{"formula": "Zn2PbGeO4", "case": "2D sheet", "xc": "DFT (PBE)", "remark": "doubtful: the cell and its end members may not have kept one structure", "energy of mixing from ZnPbO2 and ZnGeO2 as such sheets [meV/atom]": -29.96}